According to DFT (r2SCAN), NpGa₂Ge (P4/mmm) has a total magnetic moment per atom of 0.00 μB/atom.